{"formula": "Au4Mg3Y2(11-20)", "sg": "No. 164", "case": "film thickness 9.5 Å", "xc": "r2SCAN+SOC", "remark": "doubtful", "mean density of states in a window of roughly ±0.2 eV centred on EF [states/eV per atom]": 0.550}
{"formula": "C5HfZr4", "sg": "No. 139", "xc": "GGA-PBEsol", "volume [Å³ per atom]": 12.6}
{"formula": "Ag5Au6Ge", "sg": "No. 71", "xc": "PET-OMat-S (machine-learned potential)", "remark": "without LO-TO splitting", "ω_max(Γ) [cm⁻¹]": 142}
{"formula": "CdIn4P4Se", "sg": "R3m", "case": "(11-20) surface, 4.2 Å film", "xc": "HSE12", "ionization energy [eV]": 6.00}
{"formula": "Ga2SSe", "sg": "No. 160", "case": "atomically thin sheet, N = 2 layers", "xc": "HSE06@PBE", "remark": "doubtful", "ionization energy [eV]": 6.38}
{"formula": "Ag2CuSn2", "sg": "No. 69", "xc": "rVV10", "mean density of states in a window of roughly ±0.4 eV centred on EF [states/eV per atom]": 0.381}
{"formula": "Ge5Si7Sn4", "sg": "No. 156", "case": "neutral silicon-site vacancy (site 2 of 7), 48-atom cell, μi = μi(pure element)", "xc": "MACE-MPA-0 (machine-learned potential)", "formation energy E_f [eV]": 0.59}
{"formula": "CsH6KSi", "sg": "No. 216", "xc": "MS-B86bl", "remark": "doubtful: it includes the strain energy of another functional's geometry", "E_f [eV atom⁻¹]": -0.17}
{"formula": "Sb2S3", "case": "sheet", "xc": "GGA-PBEsol", "ionization energy [eV]": 5.03}
{"formula": "Al3As8Ga5", "sg": "No. 160", "xc": "r2SCAN+D4", "computed largest spacing between adjacent energy levels near the Fermi level [eV]": 1.304, "computed E_gap (HOMO-LUMO) [eV]": 1.304}
{"formula": "Pb3CdSn2Te6", "sg": "Pm", "case": "neutral Te vacancy (next to 3 Pb and 3 Sn), 24-atom cell, from the pure elements", "xc": "r²SCAN", "formation energy E_f [eV]": 2.16}
{"formula": "Cd5HgS6", "sg": "P2", "case": "Cl substituting for S (next to 4 Cd), 1 in 12", "xc": "r²SCAN", "a-axis lattice constant [Å]": 5.946, "b-axis length [Å]": 5.950, "unit cell dimension c [Å]": 9.395, "mean distance between the dopant and its 4 nearest neighbours [Å]": 2.782, "relative change in volume per atom [%]": 2.544}